DFT results

DFT (r2SCAN) gives Th2Mo2C3 (#12) a volume per atom of 16.0 Å^3/atom.
hybrid DFT (HSE06) gives La4BiO4(SO4)(OH)S2 (#7) a computed direct band gap of 3.02 eV.
DFT (PBEsol) predicts that NaAl2B4 (#71) has a volume per atom of 10.0 Å^3/atom.
DFT (r2SCAN) predicts that B2 LuIr (Pm-3m) has a formation enthalpy of -1.01 eV atom⁻¹. In experiments on it, the formation enthalpy is -171 kJ/mol (298 K, high temperature calorimetry).
DFT (r2SCAN) gives β-FeB (Pnma) a computed bandgap energy of 0.00 eV. In experiments on it, the band gap is 0 eV (a metal, no gap).
r2SCAN+rVV10 predicts that KPd2Se3 (#166) has a frequency of the softest optical mode at the Brillouin-zone center of 54 cm⁻¹ and a highest Γ-point phonon frequency including LO–TO splitting of 250 cm⁻¹.
r2SCAN+rVV10 gives CaTeO3 (P21/c) a Brillouin figure (n⁷p²/ρv)_max of 652.2 10⁻⁹ m² s/kg, a mean refractive index change per unit pressure of 29.11 10⁻³ per GPa, a highest photoelastic stress coefficient of 10.7 per TPa and a maximum acousto-optic figure of merit M2 for longitudinal waves of 45.2 10⁻¹⁵ s³/kg.
DFT (r2SCAN) predicts that NaMg3In2 (#123) has a D_calc of 3.78 g/cc, an energy relative to the most stable decomposition products of 44 meV per atom, a cohesive energy of 1.95 eV atom⁻¹ and a total density of states (TDOS) at EF of 0.39 per eV per atom.
r2SCAN+rVV10 predicts that defect chalcopyrite cadmium indium selenide has a computed Kane parameter Ep for the transition across the lowest direct bandgap of 6.52 eV and a computed energy of the absorption threshold above the fundamental gap of 0.06 eV.
DFT (r2SCAN) predicts that Lu2O2Te (#139) has a total magnetic moment per atom of 0.00 μB per atom.
r2SCAN+rVV10 gives Sc3CuC (R-3c) a total magnetic moment per atom of 0.00 μB per atom.
DFT (r2SCAN) gives lead hafnate (#46) a D_calc of 10.16 g/cc, an energy relative to the most stable decomposition products of 20 meV per atom and a cohesive energy of 6.30 eV atom⁻¹.